crystal	symmetry	system	functional	mean distance to the nearest neighbour [Å]	distance between the film's outermost nuclei [Å]	shortest distance between two atoms [Å]
Lu5Ir2	C2/c	(110) surface, 11.6 Å film	DFT-r2SCAN	2.721	10.73	2.653